monoclinic ZrO2 in P21/c, Cl on O's site next to F on O's site, charge +1, spin 1/2, on the O site with 3 Zr at a mean 2.09 Å and the O site with 3 Zr at a mean 2.09 Å, about C1 symmetry, nucleus: O with 4 Zr at 2.14 to 2.27 Å, 2.17 Å from the atom with the most spin by r2SCAN on HSE06 geometries (remark: in a test radical the isotropic part was over 25% off the all-electron value) → a_iso(¹⁷O) -0.23 MHz, anisotropic ¹⁷O hyperfine coupling constant b (A∥ = a + 2b) -2.93 MHz
vitreous GeSe2, reaction Se-Se + HCl → Se-Cl + H-Se of one molecule with one Se-Se bond, at one 2.44 Å bond picked as typical, with the attacked Se bonded to 1 Ge and 1 Se, and the leaving Se to 1 Ge and 1 Se at an angle of 93° to the bond by transition-state theory on r2SCAN+rVV10 (remark: not checked against measurements; a learned potential made the glass; other bonds change too; the gap nearly closes, so one determinant may be unreliable; no tunnelling or back reaction) → log10 of the attempt frequency in s⁻¹ at 900 °C, including the zero-point energy factor 12.2
alpha-quartz germanium dioxide in P3121, boron-on-germanium substitution (BGe) by DFT-r2SCAN → off-center distance of the B dopant, charge state 0 0.57 Å
AlN (aluminum nitride), carbon–vacancy complex (CN–VAl), net spin moment: 0 μB for charge 0, 1 μB for charge -1, metastable defect configuration for charge 0 by DFT-r2SCAN (remark: one charge is never the lowest (negative U); the same atoms are lower as another defect; a lower electronic state was found; such energies were too low in their lab check) → vertical emission energy for radiative electron capture at charge state 0 4.04 eV, vertical photoionization energy for electron emission from charge state -1 4.76 eV, vertical transition energy for radiative hole capture, initial charge state -1 0.15 eV, E_abs for hole photoemission to the valence band from q = 0 (vertical) 0.87 eV
HfSiO4 in I41/amd, Co migration by the interstitial mechanism, path: the lowest for long-range travel along one line, charge 0 by DFT-r2SCAN (remark: a rival form or path lies close; the supercell may bias an open shell's anisotropy; not checked against measurements) → migration energy Em at ΔV/V0 = -1.5% (hydrostatic) 0.544 eV, migration energy Em at ΔV/V0 = +1.5% (hydrostatic) 0.507 eV, migration energy at -2% biaxial strain in the (001) plane 0.635 eV, migration energy at +2% biaxial strain in the (001) plane 0.407 eV, minimum hopping barrier among orientations at ε = -1% under uniaxial stress σ ∥ [100] 0.534 eV, minimum hopping barrier among orientations at ε = +1% under uniaxial stress σ ∥ [100] 0.484 eV
Al vacancy near the interface of SiO2 deposited on the polar faces of Al0.25Ga0.75N, 3.9 Å deep in Al0.25Ga0.75N from interface 2, the N-polar (000-1) face of Al0.25Ga0.75N in contact with SiO2, 4-fold N coordinated by HISS (remark: one site in one model; a metastable level in HSE06; the same calculation in HSE06 missed its lab check) → Et − Ev (0/-1), Al0.25Ga0.75N 2.13 eV
the first transition state in the aqueous cleavage of the Si-Si bond of SiF3-SiH2CH3 (a cluster model of carbon-doped silicon) by OH⁻, 3 further explicit waters, etchant at 1 mol/L, associative path; at this point: Si-O forms and 2 H transfers by B3LYP-D4/C-PCM → Si–Si(leaving group) distance 2.332 Å, imaginary-mode frequency νi (magnitude) 734 cm-1, Si-O distance (forming bond) 2.423 Å, entering group–reaction centre–leaving group angle 80 degrees
SiH2(NHtBu)2 adsorbed on bare β-Si3N4(0001), adsorbed as the whole molecule, 0.67 per square nanometre by r2SCAN+rVV10 (remark: partly dissociated, with a bond stretched by over 18%; the surface is metastable, as it has a lower form; at best metastable, as a reacted form is lower in r2SCAN+rVV10) → net charge of the adsorbed species by Bader partitioning -0.01 e, vacuum level shift ΔE_vac due to adsorption -1.06 eV
monoclinic InGaZnO4 (IGZO) in P2/m, aluminum–fluorine complex (Al_Ga–F_i), ordered cations, spin moment of 2 μB in the +1 charge state and 1 μB in the 0 charge state by DD-r2SCAN (remark: the same atoms are lower as another defect; such values missed their lab check) → vertical emission energy for radiative electron capture at charge state +1 1.62 eV, E_abs for hole photoemission to the valence band from q = +1 (vertical) 2.46 eV
amorphous gallium zinc oxide with an atomic Ga:Zn ratio of 2:1, Ga atom (bonded to 4 O at 1.84 to 1.87 Å), defect-free quenched configuration #5 by r2SCAN with semicore states (remark: such values missed their lab check; a learned potential made the glass) → ⁷¹Ga quadrupolar coupling constant C_Q 11.9 MHz
near-interface arsenic vacancy at the Al2O3/In0.5Ga0.5As(001) interface with cation termination, 2.0 Å into the In0.5Ga0.5As from interface 1, the upper cation-terminated (001) face of In0.5Ga0.5As against Al2O3, at a site bonded to 2 Ga + 2 In, Fermi level at the VBM of In0.5Ga0.5As, against grey As by DFT-HSE06 (remark: one site in one model; includes a wider rearrangement of the stack; not checked against measurements) → E_form(q = +1) 0.88 eV, E_form(q = 0) 1.58 eV, E_form(q = -1) 2.14 eV, E_form(q = -2) 4.07 eV
a free-standing (101) film of 8 cation layers cut from polar orthorhombic (Pca21) Hf0.5Zr0.5O2, polar axis c, Hf and Zr in alternate planes, with 1 H2O taken up on each face and 1 × (H⁺ taken off on the positive face and H⁺ added on the negative face) per 37 Å² cell by LDA on r2SCAN+rVV10 geometries (remark: not checked against measurements; the bare film is only metastable) → ΔE per cell for H2O uptake by the bare film (ΔE < 0 is favorable) -5.271 eV